Simulation summary

| crystal | symmetry | case | functional | remark | E_surf [J m⁻²] |
|---|---|---|---|---|---|
| Li4SrAs2 | R-3m | (11-20) surface, 10.9 Å film | LDA | - | 0.92 |
| (101)-oriented scheelite-type scandium vanadate surface | I4₁/a, #88 | 4.4-Å-thick slab | HSE | - | 0.37 |
| (010)-oriented Sc₃Co₂Si₄ surface | C2/m, #12 | 7.8-Å-thick slab | GGA-PBEsol | - | 2.10 |
| (100)-oriented CsTlCu₂Cl₄ surface | I222, #23 | 11.1-Å-thick slab | LDA | doubtful: it includes the strain energy of another functional's geometry | 0.16 |
| (110)-oriented monoclinic wolframite scandium niobate surface | - | 3.7-Å-thick slab | MACE-MPA-0+D3(BJ) (machine-learned potential) | - | 1.32 |
| SrAs | Immm | (100) surface, 9.1 Å film | GGA-PBEsol | - | 0.67 |
| (100)-oriented Mg₄NiO₅ surface | C2/m, #12 | 17.1-Å-thick slab | SevenNet-l3i5+D3(BJ) (machine-learned potential) | - | 3.36 |
| (100)-oriented Pt₆Ag₅ surface | C2/m, #12 | 7.4-Å-thick slab | HSE | doubtful: it includes the strain energy of another functional's geometry | 1.68 |
| (010)-oriented VMo₃ surface | Immm, #71 | 6.5-Å-thick slab | HSE12s | doubtful: it includes the strain energy of another functional's geometry | 3.46 |
| (100)-oriented dinickel silicide surface | P4/nmm, #129 | 8.5-Å-thick slab | r²SCAN | - | 2.01 |
| (110)-oriented TiCoNiZn surface | F4̄3m, #216 | 4.1-Å-thick slab | HISS | doubtful: it includes the strain energy of another functional's geometry | 2.08 |
| (112̄0)-oriented MgIr₂Zn₆ surface | R3̄m, #166 | 14.6-Å-thick slab | r²SCAN | - | 1.17 |
| (010)-oriented Rb₂Pd₃S₄ surface | Fddd, #70 | 8.0-Å-thick slab | MACE-MPA-0 (machine-learned potential) | - | 0.68 |
| (110)-oriented Zr₂TiNbN₄ surface | P4mm, #99 | 11.1-Å-thick slab | r²SCAN+SOC | doubtful: it includes the strain energy of another functional's geometry | 1.35 |
| (100)-oriented Pt₂Au₃Ag₂ surface | C2/m, #12 | 9.5-Å-thick slab | HSE | doubtful: it includes the strain energy of another functional's geometry | 1.27 |
| (100)-oriented Ti₂Nb₃Ru₅ surface | C2/m, #12 | 19.4-Å-thick slab | GGA-PBEsol | - | 2.65 |
| (100)-oriented strontium peroxide surface | Immm, #71 | 14.7-Å-thick slab | r²SCAN+D3(BJ)-ATM | - | 1.00 |
| (010)-oriented ordered PbS₀.₆Te₀.₄ surface | R3̄m, #166 | 6.5-Å-thick slab | GGA-PBEsol | - | 0.55 |
| (100)-oriented MgZn₂SSe₂ surface | I4̄m2, #119 | 4.0-Å-thick slab | r²SCAN+SOC | doubtful: it includes the strain energy of another functional's geometry | 0.40 |
| SrScSb | P4/nmm | (100) surface, 6.8 Å film | HSE | doubtful: it includes the strain energy of another functional's geometry | 0.78 |
| (001)-oriented ordered TiTa₀.₅Nb₁.₅ surface | P1̄, #2 | 13.8-Å-thick slab | r²SCAN-L | doubtful: it includes the strain energy of another functional's geometry | 2.13 |
| (110)-oriented Nb₄Ru₅Zn surface | P4/mmm, #123 | 8.9-Å-thick slab | r²SCAN | - | 2.07 |
| (101̄0)-oriented ordered TaW₄.₅Mo₀.₅ surface | P3̄m1, #164 | 7.8-Å-thick slab | HSE | doubtful: it includes the strain energy of another functional's geometry | 3.92 |
| (100)-oriented In₂AlN₂As surface | Imm2, #44 | 3.7-Å-thick slab | r²SCAN | - | 0.67 |
| (110)-oriented Fe₆PtPdNi₂ surface | P4mm, #99 | 5.6-Å-thick slab | r²SCAN | - | 2.22 |
| (100)-oriented CaMgIn surface | Pnma, #62 | 7.7-Å-thick slab | SCAN+rVV10 | doubtful: it includes the strain energy of another functional's geometry | 0.92 |
| (110)-oriented Ti₈Ir₂Ga surface | C2/m, #12 | 4.1-Å-thick slab | HSE | doubtful: it includes the strain energy of another functional's geometry | 2.14 |
| (112̄0)-oriented Na₂ScO₆I surface | R3̄, #148 | 8.2-Å-thick slab | MACE-MPA-0 (machine-learned potential) | - | 1.15 |
| HfIr2Zn | Fm-3m | (110) surface, 8.8 Å film | PET-OMat-S (machine-learned potential) | - | 1.90 |
| (112̄0)-oriented KTlCl₂ surface | R3m, #160 | 6.5-Å-thick slab | SevenNet-l3i5 (machine-learned potential) | - | 0.15 |
| (110)-oriented Y₃Cu₄Zn₂ surface | C2/m, #12 | 7.8-Å-thick slab | r²SCAN | - | 1.31 |
| (101̄0)-oriented Pd₂Sn surface | P6̄2m, #189 | 6.4-Å-thick slab | BEEF-vdW | doubtful: it includes the strain energy of another functional's geometry | 1.13 |